When BaTiSe3 [P63/mmc] is calculated with r2SCAN+rVV10, the current spin polarization P (majority minus minority) is 0.00 %, the root mean square Fermi velocity is 2.77 10⁵ m/s, the min. plasma freq. over all directions is 1.02 eV, the ρλ figure of merit is 87.2 10⁻¹⁶ Ω m², the ρλ along the best axis is 52.1 10⁻¹⁶ Ω m² and the ρ_0λ along the worst transport axis is 131.3 10⁻¹⁶ Ω m².
We ran r2SCAN on S1 Ta2 [Pbcm] and found that its current spin polarization P (majority minus minority) is 0.00 %, its min. plasma freq. over all directions is 1.32 eV, its ω_p (maximum over directions) is 1.94 eV, its ρλ figure of merit is 47.9 10⁻¹⁶ Ω m², its ρλ along the best axis is 36.2 10⁻¹⁶ Ω m² and its ρ_0λ along the worst transport axis is 67.8 10⁻¹⁶ Ω m².
When Al8 Co1 Sr2 [P4/mmm] is calculated with r2SCAN, the current spin polarization P (majority minus minority) is 0.00 %, the min. plasma freq. over all directions is 2.31 eV, the ω_p (maximum over directions) is 4.69 eV, the ρλ figure of merit is 19.8 10⁻¹⁶ Ω m², the ρλ along the best axis is 14.9 10⁻¹⁶ Ω m² and the ρ_0λ along the worst transport axis is 55.3 10⁻¹⁶ Ω m².
When MoIr3 [P63/mmc] is calculated with r2SCAN, the current spin polarization P (majority minus minority) is 0.00 %, the min. plasma freq. over all directions is 5.50 eV, the ω_p (maximum over directions) is 5.82 eV, the ρλ figure of merit is 9.1 10⁻¹⁶ Ω m², the ρλ along the best axis is 8.5 10⁻¹⁶ Ω m² and the ρ_0λ along the worst transport axis is 9.5 10⁻¹⁶ Ω m².